Simulation summary

According to r²SCAN+U, cubic Li₄LaCu₃F₁₂ in Im-3 has a net magnetization of 0.10 μB/atom.

At the DFT (r2SCAN) level, tetragonal YNi₂IrB in P4/mmm shows a reflectivity (450 nm) of 46 %, a reflectivity (550 nm) of 51 %, a reflectivity (633 nm) of 53 % and a reflectivity (650 nm) of 52 %.